DFT results

Within r²SCAN, AgRuF$_{6}$ (space group F$\bar{4}$3m) is found to have a ΔE to next VB (same spin) of 0.00 eV.